Calculated properties

Crystal; Symmetry; Method; Bulk modulus K [GPa]
HfScNbB6; P-6m2; PET-MAD-S 1.6 (machine-learned potential); 194
MgSc2B6; P6/mmm; DFT (PBEsol); 184
Zn2Ge2AsSb3; C2; PET-OMat-S (machine-learned potential); 46
RuRh7Pt4; P-3m1; MACE-MPA-0 (machine-learned potential); 270